CGeSn₆ [Cm, #8] by PET-OMat-S (machine-learned potential) → formation energy 0.4 eV atom⁻¹
CdHgSSe [P3m1] by PET-OMat-S (machine-learned potential) → formation energy -0.4 eV atom⁻¹
In₂SeTe [Cm, #8], ordered Cm structure with 48% unlike-atom pairs by r2SCAN (remark: doubtful: it includes the strain energy of another functional's geometry) → formation energy -0.6 eV atom⁻¹
GeOS₄Ti₃ [P6̄m2, #187] by PBE → formation energy -0.9 eV atom⁻¹
Ta3Mn5B2 [P4/mbm] by PBE → formation energy -0.4 eV atom⁻¹
Ca2CuBiO4 [P4/mmm] by r²SCAN+D3(BJ) (remark: doubtful: it includes the strain energy of another functional's geometry) → formation energy -1.8 eV atom⁻¹
CHf₂Mo₂N₃ [R3̄m, #166] by optB88-vdW (remark: doubtful: it includes the strain energy of another functional's geometry) → formation energy -1.0 eV atom⁻¹
B₁₂Th [Fm3̄m, #225] by PBEsol → formation energy -0.3 eV atom⁻¹
TiNbN2 [C2/m] by PBEsol → formation energy -1.6 eV atom⁻¹
Al₂AsInSb₂ [P3m1, #156] by SevenNet-l3i5 (machine-learned potential) → formation energy -0.2 eV atom⁻¹
AlN₅Sc₂Y₂ [R3m, #160] by MACE-MPA-0 (machine-learned potential) → formation energy -1.6 eV atom⁻¹
PdRu [P4/mmm, #123] by PBE → formation energy 0.3 eV atom⁻¹
H₆Li₂MgZn [Fm3̄m, #225] by PBEsol → formation energy -0.1 eV atom⁻¹
PbZn5STe5 [P3m1] by PBEsol → formation energy -0.4 eV atom⁻¹
SrCr4O9 [Pmmn] by PBE+U → formation energy -2.2 eV atom⁻¹
Al₃As₂Sb [I4̄m2, #119] by r2SCAN (remark: doubtful: it includes the strain energy of another functional's geometry) → formation energy -0.5 eV atom⁻¹